Simulation summary

Crystal; System; Theory; Remark; Hf 4f7/2 core ionization energy (relative to the vacuum level of the surface with no adsorbate, calibrated using one experimental peak) [eV]
hydroxylated monoclinic HfO2(-111), with 2.3 terminal OH and 2.3 bridging OH per nm²; "surface Hf atom (bonded to 6 O, and to N of the adsorbate; 1.8 Å below the adsorbate-free surface's top heavy atom; one of 2 alike) beside the adsorbed product of the step O-Hf(NMe2)3* + O → O-Hf(NMe2)2(NMeCH2)* + OH (earlier: Hf(NMe2)4 binds at O-H and loses NMe2 as HNMe2), coverage 0.76 per nm²"; HSE06 ΔSCF on r2SCAN+rVV10 geometries; "its lab check passed, but had no case like this; its calibration, in a metal, may not carry over; the product may have lower forms; less sure for a transition metal in a compound"; 21.28